Compound, Symmetry, Functional, Result
Cr2HfS6Tl3, C2/m, r2SCAN meta-GGA, mean Bader charge (Tl) 0.47 e; mean Bader charge (Cr) 1.40 e; mean Bader charge (Hf) 2.26 e; mean Bader charge (S) -1.08 e
C26H34Br2N2, P-1, r2SCAN+rVV10, mean Bader charge (C) 0.05 e; mean Bader charge (H) 0.03 e; mean Bader charge (N) -1.08 e; mean Bader charge (Br) -0.11 e